DFT results

We ran DD-RSH-CAM on aluminum-site calcium (Ca$_{\mathrm{Al}}$) in AlN and found that its d$_{NN}$(Ca–N) at q = +2 is 2.16 angstrom, its distance of the Ca atom from the lattice site, charge +2 is 0.13 angstrom, its d$_{NN}$(Ca–N) at q = +1 is 2.17 angstrom, its distance of the Ca atom from the lattice site, charge +1 is 0.14 angstrom, its d$_{NN}$(Ca–N) at q = 0 is 2.17 angstrom and its distance of the Ca atom from the lattice site, charge 0 is 0.12 angstrom.